Calculated properties

compound, system, theory, remark, ⁶⁹Ga Fermi-contact hyperfine constant [MHz], principal ⁶⁹Ga hyperfine coupling constant of smallest magnitude [MHz], intermediate-magnitude ⁶⁹Ga A-tensor principal component [MHz], principal ⁶⁹Ga hyperfine coupling constant of largest magnitude [MHz]
a-InGaZnO4 at a low density of 4.75 g/cm³, "Ga atom (neighbours O at 1.82, 1.83 and 1.91 Å; nearest metal Zn at 2.96 Å; 1.91 Å from the defect) with the most spin in its sphere at an O vacancy (charge +1; the missing O was bonded to 1 In, 2 Ga and 1 Zn; nearest metals Ga at 1.9 Å, Ga at 2.1 Å, In at 2.3 Å, Zn at 2.5 Å and Ga at 2.9 Å)", r2SCAN, not checked against measurements; a learned potential made the glass; this method's Ga and In couplings were 30 to 70% too small in two measured radicals; the isotropic part lacks core polarization; this form is never the stable one in HSE06, 2313, 2250, 2251, 2438